Sn3Sb [Pm], on the lattice of Bi3Sb by r2SCAN (remark: doubtful) -> average Fermi velocity 7.174 10⁵ m/s
Nb2TiVO8 [C2/m] by PBE -> average volume per atom 11.3 A^3/atom